CaZnAsCl, Te substituting for Cl in a sheet, 1 in 8 / PBEsol / substitution energy: 3.17 eV
AlSiP [P3m1], Hg dopant on an Al site (Hg_Al) (next to 3 P and 1 Si), 1/18 substitution / LDA (remark: doubtful: it includes the strain energy of another functional's geometry) / substitution energy: 2.06 eV